Q: What does r²SCAN give for an O atom (neighbours Zn at 1.97 Å (which has 4 O), Zn at 1.98 Å (4 O), Zn at 2.02 Å (4 O), Zn at 2.05 Å (4 O); 2.67 Å from the defect) at interstitial H (charge 0; as H on metal; nearest metals Zn at 1.7 Å, Zn at 1.8 Å, Zn at 3.0 Å, Zn at 3.2 Å and Zn at 3.3 Å) in amorphous gallium zinc oxide with an atomic Ga:Zn ratio of 1:5 (remark: a learned potential made the glass; this form is never the stable one in HSE06)?
A: The local s spin magnetization inside the PAW sphere is 0.002 electrons and the spin-up minus spin-down p occupancy of the atom's PAW sphere is 0.070 electrons.

Task: estimate the r²SCAN result for an asymmetric Σ3 (33-2)//(-1 -1 14) tilt boundary about [1-10] in BCC W (remark: not checked against measurements).
Answer: W_sep (work of separation) 6.46 J/m²

Task: estimate the CCSD(T)//ωB97X-D3(BJ) result for the gas-phase dissociative electron attachment e⁻ + SiEtCl3 → SiCl3 + C2H5⁻ (remark: not checked against measurements).
Answer: thermodynamic energy threshold E_thr at 0 K 4.13 eV

Q: What does RPBE on r2SCAN+rVV10 geometries give for a wurtzite AlN(0001) capacitor with shorted TiN(110) electrodes (film: 8 cation layers, single domain, electrodes: cubic (B1) TiN strained to film, interfaces: abrupt) (remark: the same calculation in r2SCAN+rVV10 missed its lab check; the electrode is strained by up to 6.0%; includes any change in the interface's bonding)?
A: The change in the interfacial barrier E_C − E_F on ferroelectric switching (P away from minus toward the electrode) is 1.38 eV.

Task: estimate the rev-vdW-DF2 result for adsorbed SiHOCH(CH2N(CH3)2)(CH3) on the (111) surface of copper (remark: this method missed its lab check).
Answer: formation energy with respect to gaseous CH4, NH3, H2O, SiH4 and H2 2.86 eV

Q: What does optB88-vdW//r2SCAN+rVV10 give for the reaction EtOH → OEt* + H* (by O-H scission; EtOH = ethanol) on amorphous WO3 with 4.1 OH per nm² (a model of tungsten's native oxide) (1.46 nm² cell) (remark: r2SCAN+rVV10 missed its lab check on barriers; one patch of a glass that a learned potential made)?
A: The transition-state energy relative to the adsorbed state is 1.14 eV and the apparent activation energy relative to the separated reactants is 0.13 eV.

Task: estimate the PBEsol ΔSCF on r2SCAN+rVV10 geometries result for an O atom (in H3OSi; bonded to H and Si; accepting an H bond from O, donating an H bond to O) of the adsorbed product of the step O-SiH2I* + H2O → O-SiH2(OH)* + HI (earlier: SiH2I2 binds at O-H and loses I as HI) on non-crystalline SiO2 carrying 4.1 OH per nm² of surface (at a coverage of 0.69/nm²) (remark: its lab check passed, but had no case like this; one small patch, and a learned potential made the glass; the surface is metastable, as it has a lower form; the product may have lower forms).
Answer: O 1s binding energy (referenced to the vacuum level of the adsorbate-free surface, calibrated to one measured line) 538.35 eV and O 1s chemical shift referenced to the substrate's own O 1s line 0.19 eV

Q: What does ωB97M-V/C-PCM//B3LYP-D4 give for aqueous Ge–Ge bond scission in the Ge model cluster GeH2F–GeH3 by HF (microsolvated by 3 extra waters, 1 mol/L etchant, associative route) (remark: this method missed its lab check; in ωB97M-V/SMD it lies below a neighboring minimum, so is no barrier from that side)?
A: The G_rel of the 1st TS (Ge–F formation with 2-fold H transfer, 25 °C, separated reactants as reference) is 49.6 kJ/mol.

Q: What does scalar-relativistic CCSD(T) give for an isolated neutral Se–Pb atom pair (lowest electronic state found, head-on collision, vs. center-of-mass energy) (remark: not checked against measurements)?
A: The internuclear separation at closest approach for E = 300 eV is 0.953 angstrom and the internuclear separation at closest approach for E = 1000 eV is 0.707 angstrom.

Task: estimate the CCSD(T)//PBE0-D3(BJ) result for the gas-phase reaction In(SiCl3)Cl2 → InCl2 + SiCl3 (remark: not checked against measurements).
Answer: bond dissociation enthalpy at 298 K 246.0 kJ/mol

Q: What does HSE06 give for zirconium-site copper in m-ZrO2 (charge -2, spin 1/2, about C1 symmetry, nucleus: Zr with 7 O at 2.01 to 2.31 Å, 3.6 Å from the atom with the most spin)?
A: The integrated spin magnetization in the atom's Voronoi volume is 0.003 electrons, the integrated s spin density inside the atomic PAW sphere is 0.001 electrons and the d-orbital spin population in the atom's PAW sphere is 0.002 electrons.

Q: What does r²SCAN give for polar orthorhombic (Pca21) Hf0.5Zr0.5O2 with Mg on 3.12% of the cation sites and compensating vacancies on 1.56% of the O sites ((111) film at -1% biaxial strain, one quasi-random Zr16Hf15MgO63 cell, lowest unconstrained path found for polarization reversal in 32 formula units) (remark: not checked against measurements)?
A: The polarization reversal barrier is 29.7 meV per formula unit.

Task: estimate the a collision-limit estimate on ωB97M(2)//PBE0-D3(BJ) result for the gas-phase reaction [RhCl(cod)]2 → 2 RhCl(cod) (cod: 1,5-cyclooctadiene) (remark: not checked against measurements).
Answer: log₁₀ of the upper-bound high-pressure-limit rate coefficient in s⁻¹ at 200 °C -7.9, log₁₀ of the upper-bound high-pressure-limit rate coefficient in s⁻¹ at 300 °C -2.9 and log₁₀ of the upper-bound high-pressure-limit rate coefficient in s⁻¹ at 400 °C 0.6

Q: What does LDA on r2SCAN+rVV10 geometries give for an isolated slab with 6 metal-atom layers built from bulk P21/c HfO2 in the (-111) orientation (bare, doped with 1 La for Hf and 1 interstitial H per 44 Å² cell, dopants in the outermost cation layer) (remark: the same calculation in r2SCAN+rVV10 missed its lab check)?
A: The segregation energy E_seg relative to the centre of the film (negative if favourable) is -2.700 eV per La.

Task: estimate the HSE06 result for a-Al2O3/a-InGa3Zn2O8 interface with a nearby oxygen vacancy (site in the amorphous Al2O3 film, 5.2 Å off interface 1, CN = 4 (Al)) (remark: one site in one model; one charge is only metastable; a lower structure may be missing; this method missed its lab check; includes rebonding).
Answer: configuration coordinate displacement ΔQ for the +2/0 transition 9.0 amu^½ Å

Task: estimate the r2SCAN+rVV10 result for the band of the antisymmetric N-H stretch of weakly hydrogen-bonded NH2 bonded to Si (4 modes per cell) at the reacting site before the step N-MoF5* + NH3 → N-MoF4(NH2)* + HF (earlier: MoF6 binds at N-H and loses F as HF; one surface proton had also moved) on β-Si3N4(0001) with 6.0 NH2/nm² and 6.0 NH/nm² (computational cell 1.5 nm² in area) (remark: such values missed their lab check in r2SCAN+rVV10).
Answer: intensity-weighted ⟨ν̃_harm⟩ 3611 cm⁻¹ and harmonic frequency ω of the deuterated analog (D for H) 2661 cm⁻¹

Q: What does r²SCAN give for an unsupported 0.41-nm-thick nanosheet with (100) faces, made of Ag (Fm-3m) (2 ML, T = 300 K, I ∥ [001]) (remark: not checked against measurements)?
A: The ballistic-limit G/W (chemical potential shift Δμ = -0.2 eV) is 5.12 G₀/nm, the ballistic-limit G/W (chemical potential shift Δμ = -0.1 eV) is 5.23 G₀/nm, the ballistic-limit G/W (chemical potential shift Δμ = +0.1 eV) is 5.43 G₀/nm and the ballistic-limit G/W (chemical potential shift Δμ = +0.2 eV) is 5.52 G₀/nm.

Task: estimate the PBEsol on rescaled r2SCAN geometries result for an extra O atom in amorphous Ta2N (in one cell, at the most stable site, with nearby atoms Ta 2.07, Ta 2.13, Ta 2.27, Ta 2.30 Å away, without zero-point energy) (remark: not checked against measurements; the glass itself settled at a site, which makes this unsure; a most stable site has a host atom moved to another place, and a lower one may have been missed; a learned potential made the glass).
Answer: solution energy E_sol at the lowest-energy site (per atom, referenced to triplet O2 gas) -4.28 eV

Q: What does ωB97X-D3(BJ) give for the gas-phase protolysis RhCp(CO)2 + HCOOH → Rh(HCOO)(CO)2 + CpH?
A: The ΔS_rxn at 298 K and 1 bar is -7.0 J/(mol K) and the ΣZPE(products) − ΣZPE(reactants) is -2.3 kJ/mol.

Q: What does scalar-relativistic CCSD(T) give for an isolated neutral C–Nb atom pair (lowest-energy electronic solution found, vs. two non-interacting atoms) (remark: not checked against measurements)?
A: The interaction energy at a separation of 0.9 Å is 60.44 eV, the interaction energy at a separation of 1 Å is 33.12 eV, the interaction energy at a separation of 1.1 Å is 16.60 eV, the interaction energy at a separation of 1.2 Å is 6.826 eV, the interaction energy at a separation of 1.3 Å is 1.036 eV and the interaction energy at a separation of 1.4 Å is -2.339 eV.

Q: What does r²SCAN give for an O atom (bonded to 2 In, 1 Ga and 1 Zn; 3.55 Å from the defect) at an O vacancy holding one H (charge -1; as H on metal; the missing O was bonded to 3 In and 1 Ga; nearest metals In at 2.1 Å, In at 2.3 Å, Ga at 2.4 Å, In at 2.6 Å and Ga at 3.7 Å) in amorphous InGaZnO4 (remark: such values missed their lab check; a learned potential made the glass; metals trap two of the electrons, and in HSE06 such forms are almost never as stable as charge +1; the sign means little, as η is near 1)?
A: The C_Q (e²qQ/h) of ¹⁷O is 3.84 MHz and the asymmetry η_Q of the quadrupole coupling tensor is 0.97.

Task: estimate the RPBE//rev-vdW-DF2 result for H elimination from adsorbed cyclo[CH2CH2CH2CH2CH] to adsorbed cyclo[CH2CH2CH2CHCH] plus adsorbed H on the Si-terminated Mo3Si(110) surface (remark: not checked against measurements).
Answer: reaction energy for separately adsorbed reactants and products 0.84 eV

Task: estimate the r2SCAN molecular dynamics result for a struck C lattice atom in SiC (F-43m) (struck atom coordinated to 4 Si, 184 atoms per cell, 0 K, momentum transfer along [1 0.08 0.09], 55° off the direction to a bonded atom, C lying 4.3 Å downrange at a lateral offset of 0.5 Å) (remark: not checked against measurements).
Answer: minimum recoil energy to leave any persistent lattice defect 21.6 eV and displacement threshold T_d for generating any Frenkel pair 21.6 eV

Task: estimate the r2SCAN ΔSCF on r2SCAN+rVV10 geometries result for a surface Co atom (bonded to 7 Si, and to Si of the adsorbate; 0.5 Å below the adsorbate-free surface's top heavy atom) beside reacted SiH3(NMe2) (split into C2H8NSi (on Co and Si) and H (on Co and Si)) on uncovered (111) face of CoSi2 with a terminal silicon–cobalt–silicon trilayer (at a coverage of 0.91/nm²) (remark: its lab check passed, but had no case like this; its calibration, in a metal, may not carry over; other products may be lower).
Answer: E_B(Co 2p3/2) (E_F = 0, calibrated to one experimental line) 778.77 eV

Q: What does r2SCAN-D4//ωB97X-D3(BJ) give for the gas-phase dissociation InMe2(NCO) → InMe(NCO) + CH3 (remark: not checked against measurements)?
A: The ΔE_diss(0 K) is 2.38 eV.

Task: estimate the CCSD(T)//ωB97X-D3(BJ) result for electron-impact dissociative attachment of RhCl2 gas forming RhCl and Cl⁻ (remark: not checked against measurements).
Answer: thermodynamic energy threshold E_thr at 0 K -0.34 eV

Task: estimate the ωB97M-V//PBE0-D3(BJ) result for gaseous Ni(dmap)2 (dmap: 1-dimethylamino-2-propoxide) (remark: a ground state's spin is unsure).
Answer: ground-state multiplicity 1

Task: estimate the rev-vdW-DF2 on r2SCAN+rVV10 geometries result for the reaction Hf-O + NH3 → Hf-NH2 + H-O of one molecule with one Hf-O bond in amorphous HfO2 (at one 3.55 Å bond picked for a low transition state, with the attacked Hf bonded to 6 O, and the leaving O to 3 Hf at angles of 85°, 95° and 126° to the bond) (remark: barely checked against measurements; a learned potential made the glass; other bonds change too; probably about 0.2 eV too low, to judge by coupled cluster on molecules; the search is unsure in glasses with a metal; the attacked bond doesn't fully break).
Answer: barrier height from the molecule's lowest-energy configuration adjacent to the bond 0.30 eV

Task: estimate the RPBE//r2SCAN+rVV10 result for the etch step (*O)2(*SiH)SiH + H(g) → (*O)2SiH2 + *SiH• (H• breaking the Si-Si dimer bond; O inserted in two of its back bonds) on Si(100) 2×1 with both atoms of every dimer bearing one H (periodic surface cell, 1.18 nm² in area) (remark: not checked against measurements).
Answer: ΔE from the separated reactants to the product -1.36 eV

Q: What does ωB97M-V//ωB97X-D3(BJ) give for the gas-phase dissociation 4-MeOC6H4NH2⁺ → C7H7O⁺ (SMILES COc1cc[c]cc1) + NH2 (parent molecule: 4-methoxyaniline) (remark: not checked against measurements; a ground state's spin is unsure)?
A: The dissociation energy D_0 is 5.57 eV.

Task: estimate the r²SCAN result for the bcc Mo(110)/fcc Ir(111) interface (stacking from bottom to top, 14:15 coincidence cell, strain ≤ 1.1%, close-packed rows rotated by 11° from one crystal to the next) (remark: this method missed its lab check; an idealized interface).
Answer: W_adh, Ir on Mo 5.22 J/m²

Task: estimate the optB88-vdW//rev-vdW-DF2 result for CH2NC adsorbed on RhAl(110) exposing both Al and Rh atoms (remark: the same calculation in rev-vdW-DF2 missed its lab check).
Answer: formation energy (gas-phase references: CH4, NH3, H2) 3.54 eV